Simulation summary

wurtzite AlN (P63mc), Ga on Al's site next to a vacancy of N, net spin 1 μB at charge +2 and 0 μB at charge +1 by HISS (remark: such barriers missed their lab check, and real ones can be far lower) -> classical capture barrier from the configuration-coordinate curves (hole capture at charge +1) 0.01 eV, Marcus capture barrier (hole capture at charge +1) 0.00 eV
Cl_O-doped TiO2 anatase (I41/amd) at 3.12% O-site occupancy (1.8×10^21 cm^-3), neutral-dopant supercell, cell held at the pristine r2SCAN lattice, mirror-only site symmetry, spin-orbit coupling omitted by HSE06 on r²SCAN geometries (remark: not checked against measurements) -> shift on doping of the lowest level into which the valence band edge splits -0.139 eV, spectral weight of the lowest level into which the valence band edge splits 32 %, shift on doping of the second-lowest level into which the valence band edge splits -0.041 eV, spectral weight of the second-lowest level into which the valence band edge splits 40 %
α-Al2O3 (R-3c, No. 167), Tc_Al, total spin moment of 3 μB in the +1 charge state and 2 μB in the 0 charge state by r2SCAN (remark: such energies were too low in their lab check) -> vertical emission energy if radiative (electron capture at charge +1) 2.73 eV, vertical photoionization energy (electron release from charge 0) 4.77 eV, vertical emission energy if radiative (hole capture at charge 0) 2.38 eV, vertical photoionization energy (hole release from charge +1) 4.42 eV
amorphous InGaZnO4 with a low mass density of 4.75 g cm⁻³, O atom (neighbours Ga at 1.83 Å (which has 4 O), Zn at 1.90 Å (3 O), In at 2.10 Å (5 O); 2.88 Å from the defect) at an O vacancy (charge +2; the missing O was bonded to 2 Ga and 1 Zn; nearest metals Ga at 2.5 Å, Ga at 2.9 Å, Zn at 3.0 Å, Ga at 3.6 Å and In at 3.8 Å) by r²SCAN with half a core hole (remark: such values missed their lab check; a learned potential made the glass) -> shift of the onset of the O K-edge absorption (relative to the same atom without the defect) 0.66 eV, shift of the centroid of the O K-edge absorption (relative to the same atom without the defect) 0.00 eV
hydrogen-free a-SiOC containing 9 at.% carbon (Si42C10O64 cell), reaction Si-C + CH3OH → Si-OCH3 + H-C of one molecule with one Si-C bond, at one 1.95 Å bond picked as typical, with the attacked Si bonded to 2 O and 2 C, and the leaving C to 4 Si at angles of 96°, 103° and 127° to the bond, before the molecule comes by r²SCAN+rVV10 (remark: the glass is a bond-switching model) -> Bader charge of the attacked Si 2.98 e, Bader charge of the leaving C -2.60 e
CO2 on the Si-terminated (110) surface of Mo3Si precovered with 17.0 O/nm², cell cross-section 1.35 nm^2 by rev-vdW-DF2 (remark: this method missed its lab check on clean surfaces; the surface itself rearranges; the layer rearranges into a lower form than its reference; an adsorbed state may be short-lived; the layer has a lower arrangement that the search missed; the search may have missed a lower arrangement of the layer; may include a further rebuilding of the surface) -> adsorption energy (negative if bound) -0.30 eV
gallium zinc oxide (amorphous, 1 Ga per 2 Zn), H atom (of a hydroxyl; nearest O at 0.974 and 1.98 Å; its O has Ga at 1.92 Å (which has 4 O), Zn at 2.12 Å (4 O), Zn at 2.34 Å (5 O)) at interstitial H (charge -1; as a hydroxyl; nearest metals Zn at 2.5 Å, Ga at 2.5 Å, Zn at 2.6 Å, Zn at 2.7 Å and Zn at 3.0 Å) by r2SCAN (remark: such values missed their lab check, which had only other elements; a learned potential made the glass; metals trap two of the electrons, and in HSE06 such forms are almost never as stable as charge +1; includes a lasting rearrangement of the glass) -> quadrupole coupling C_Q of ²H 0.268 MHz, field-gradient asymmetry η 0.05
In3AlAs4 (P-43m), Ir on In's site, an ordered alloy by DD-RSH-CAM (remark: a charge may not be stable) -> highest stable charge 2 e
SF6 on a GaN(0001) slab with OH on three out of four top Ga atoms and H2O on the others, intact molecule, surface coverage 0.95 nm^-2 by r²SCAN+rVV10 (remark: the slab has an unscreened polarization field; the surface is metastable, as it has a lower form) -> shortest nonbonded distance from adsorbate F to surface H 2.34 Å, largest change in S-F bond length on adsorption 0.006 Å
amorphous Ga-Zn oxide (Ga:Zn = 1:1), Ga atom (bonded to 5 O; 3.86 Å from the defect) at an O vacancy (charge +2; the missing O was bonded to 2 Ga and 1 Zn; nearest metals Zn at 1.8 Å, Ga at 2.0 Å, Ga at 2.4 Å, Ga at 3.0 Å and Zn at 3.2 Å) by LAK on r²SCAN geometries (remark: such values missed their lab check; a learned potential made the glass) -> quadrupole coupling C_Q of ⁷¹Ga 17.8 MHz
CHNH* → CH* + NH* on Al/Ru-terminated RuAl(110) by rev-vdW-DF2 (remark: not checked against measurements) -> reaction energy (each species adsorbed separately) -0.55 eV
bixbyite In2O3, (Hf_In–F_i) defect complex, lowest-energy configuration for each charge state by r2SCAN (remark: not checked against measurements) -> relaxation volume (charge 0) 4.3 Å³, slope of the formation energy with tensile biaxial strain in the (001) plane (charge 0, minimum over orientations) -51 meV/%, slope of the formation energy with tensile biaxial strain in the (001) plane (charge 0, maximum over orientations) -41 meV/%, slope of the formation energy with tensile strain under uniaxial stress along [110] (charge 0, minimum over orientations) -40 meV/%, slope of the formation energy with tensile strain under uniaxial stress along [110] (charge 0, maximum over orientations) 4 meV/%
clean Ir(111) surface, N atom (bonded to 2 C and Hf, and to Ir of the surface; one of 2 alike) of intact adsorbed HfCp(NMe2)3, areal coverage of 0.98 per square nanometer by PBEsol ΔSCF on r²SCAN+rVV10 geometries (remark: its lab check passed, but had no case like this; partly dissociated, with a bond stretched by over 18%) -> core-level N 1s binding energy (from the Fermi level, calibrated to one measured line) 398.41 eV
ZrN (Fm-3m, No. 225), (110)[1-10] shear at a constant hydrostatic pressure of 4 GPa, other stress components relaxed, stress and strain relative to the hydrostatic state by PBEsol -> true shear stress (at 1.4% shear strain) 3.40 GPa, true shear stress (at 3.5% shear strain) 8.54 GPa, true shear stress (at 7% shear strain) 16.9 GPa, true shear stress (at 10.5% shear strain) 23.9 GPa
amorphous Ir65Ti35 (a-Ir65Ti35), melt-and-quench method by PBEsol (remark: a learned potential made the glass) -> shortest distance from Ti to the nearest Ti 2.63 Å, shortest distance from Ti to the nearest Ir 2.35 Å, shortest distance from Ir to the nearest Ir 2.47 Å
surface reaction TiCl(ads) + H(ads) → Ti(ads) + HCl(ads) on Ti5Si3(0001), Si/Ti-terminated by harmonic transition-state theory on RPBE//rev-vdW-DF2 (remark: the program warned about an electronic state; the path's real top is probably higher; probably too high; only an estimate, as no saddle converged) -> log10 of the forward rate constant in s⁻¹ (200 °C, per site at unit coverages) -19.3, log10 of the forward rate constant in s⁻¹ (300 °C, per site at unit coverages) -13.3, log10 of the forward rate constant in s⁻¹ (400 °C, per site at unit coverages) -9.1, log10 of the backward rate constant in s⁻¹ (300 °C, per site at unit coverages) 13.1
F diffusion into the Si-terminated PtSi(011) surface, axis convention b < a < c, the least-bound F of an adlayer with θ(F) = 5.1 nm⁻² (4 per cell), other F atoms remaining on the surface, hop from the preferred site 0–2.37 Å deep to the preferred site 2.37–4.73 Å deep by r²SCAN+rVV10 on rescaled rev-vdW-DF2 geometries (remark: not checked against measurements) -> overall barrier (without zero-point energy) 2.07 eV
gaseous TaO2, name: tantalum dioxide by CCSD(T)//ωB97X-D3(BJ) (remark: lacks much of the ion's spin-orbit lowering) -> adiabatic electron affinity 2.41 eV
single gas-phase pair of neutral Re and Os atoms, pair energy minus the sum of the isolated-atom energies, lowest state found by scalar-relativistic PBE0 (remark: not checked against measurements) -> interaction energy (1 Å apart) 283.9 eV
clean Si(001)-2×1, gain peak (mostly the Ge-H stretch of GeH bonded to three Si) in the infrared difference spectrum (after less before, reacting groups only, field normal to the surface, 20 cm-1 line width) of the step H2O(g) → OH* + H* (at the two atoms of one dimer (bare Si and bare Ge)), 2.4 nm² cell by r²SCAN+rVV10 (remark: the product may have lower forms) -> harmonic wavenumber 2079 cm-1
indium gallium oxide (amorphous, 1 In per 2 Ga), O atom (bonded to 3 In and 1 Ga; 2.67 Å from the defect) at an O vacancy (charge 0; the missing O was bonded to 1 In and 2 Ga; nearest metals Ga at 1.5 Å, In at 1.5 Å, Ga at 2.5 Å, Ga at 3.3 Å and In at 3.4 Å) by r2SCAN (remark: such values missed their lab check; a learned potential made the glass) -> quadrupole coupling C_Q of ¹⁷O -3.12 MHz, field-gradient asymmetry η 0.84
GaP, (Mg_Ga–H_i) defect complex, charge 0, atom: Mg with 1 H at 1.94 Å and 3 P at 2.39 to 2.42 Å, part of the defect by r²SCAN ΔSCF (remark: such values missed their lab check, which had only other elements; one k-point can split like atoms by about 0.3 eV; the frozen core may make Mg's shifts 10 to 20% too large) -> core-level Mg 2p binding-energy shift (relative to Mg on Ga's site at charge -1) 0.97 eV, initial-state part of the Mg 2p shift (relative to Mg on Ga's site at charge -1) 0.93 eV, final-state (screening) part of the Mg 2p shift (relative to Mg on Ga's site at charge -1) 0.04 eV
paraguanajuatite (Bi2Se3), Gd_Bi, μ_Gd = 0 eV and μ_Bi = 0 eV, referenced to the elements by r²SCAN+rVV10 with HSE06 band edges (remark: the guest's 4f shell is frozen; not checked against measurements) -> formation energy with Fermi level at valence band top (charge +2) -3.29 eV, formation energy with Fermi level at valence band top (charge 0) -4.15 eV, formation energy with Fermi level in mid gap -4.15 eV
clean TiN(100) after replacing N with 2 O at 5.6 nm⁻², recoil ejection of Ti from the surface, kick along the outward normal to the Ti atom, which has 1 Ti-N and 4 Ti-O bonds to the surface and is outermost, 0.71 nm² cell at 0 K by r²SCAN molecular dynamics (remark: not checked against measurements; the free atom's calculated spin isn't the real one's) -> threshold recoil energy 14.4 eV, ratio of the threshold recoil energy to the frozen-atom removal energy 0.94
aqueous acid–base equilibrium [Au(CH2N5)(H2O)] ⇌ H⁺ + [Au(CH2N5)(OH)]⁻, ligand, in any protonation state: 5-aminotetrazolate by r²SCAN-D4/SMD//B3LYP-D4 with 12 explicit outer waters (remark: the same calculation in ωB97M-V/SMD missed its lab check; the method's mean absolute error on like measurements is 2.6 log units) -> pKa at 25 °C 4.7
OH-terminated α-cristobalite SiO2(101) bearing 4.9 single Si–OH groups per square nanometer, Cl atom (bonded to Ga; one of 5 alike) of intact adsorbed Ga2Cl6, areal coverage of 0.61 per square nanometer by r²SCAN on r²SCAN+rVV10 geometries (remark: partly dissociated, with a bond stretched by over 18%) -> Bader charge of Cl (ground state) -0.53 e, Bader charge of Cl (with the core hole, counting its charge) 0.16 e, adsorbate's gain of Bader electrons with the core hole (which overstates the charge transfer) 0.08, range of the initial-state Cl 2p3/2 shifts over the like atoms (highest less lowest) 0.39 eV
initially bare MgO(100), after adsorbing 8.5 HBr per nm², 1.41 nm² cell by HSE06//r²SCAN+rVV10 (remark: a rebuilt layer, which a real surface needn't reach) -> shift of the vacuum level from the unmodified surface (against the potential deep in the slab) 2.26 eV
a-Ga2O3, Ga atom (bonded to 5 O; 3.41 Å from the defect) at an O vacancy (charge +2; the missing O was bonded to 3 Ga; nearest metals Ga at 1.6 Å, Ga at 2.1 Å, Ga at 2.2 Å, Ga at 3.1 Å and Ga at 3.3 Å) by r2SCAN (remark: such values missed their lab check; a learned potential made the glass; includes a lasting rearrangement of the glass) -> quadrupole coupling C_Q of ⁷¹Ga 23.5 MHz, field-gradient asymmetry η 0.27
amorphous In-Ga-Zn oxide (In:Ga:Zn = 1:2:1), In atom (bonded to 5 O at 2.08 to 2.32 Å), defect-free, quenched sample 5 by r2SCAN (remark: such values missed their lab check, which had only other elements; a learned potential made the glass; the sign means little, as η is near 1) -> quadrupole coupling C_Q of ¹¹⁵In -190 MHz, field-gradient asymmetry η 0.90
Zn-substituted polar orthorhombic Hf0.5Zr0.5O2 with Zn on 3.12% of cation sites and 1.56% of the O sites vacant to compensate it, (111)-oriented film at +2% epitaxial strain, biaxial, one Zr16Hf15ZnO63 special quasirandom structure, uniform switching through the Pbcm phase, oxygen ions passing through the cation planes by HSE06 on r²SCAN+rVV10 geometries -> computed band gap (at the transition state) 4.94 eV
gas-phase dissociative electron attachment e⁻ + TaCl3(OiPr)2 → TaCl3(OiPr) + OiPr⁻ by r²SCAN-D4//ωB97X-D3(BJ) (remark: not checked against measurements) -> thermochemical threshold energy at 0 K 2.59 eV
CuInP2S6-type monolayer of CuGaP2Se6 in its polar form, the polar form is taken with its dipole pointing up, doped by two symmetric gates, carriers at 300 K, atoms held fixed, steps are vacuum above minus below, each extrapolated to the plane midway between the outermost atoms by LDA (remark: not checked against measurements) -> electrostatic potential step with 10×10¹³ holes per cm² 339.9 mV, electrostatic potential step with 3×10¹³ holes per cm² 348.0 mV, electrostatic potential step with 1×10¹³ holes per cm² 339.1 mV, electrostatic potential step with no carriers 330.2 mV, electrostatic potential step with 1×10¹³ electrons per cm² 324.3 mV, electrostatic potential step with 3×10¹³ electrons per cm² 315.9 mV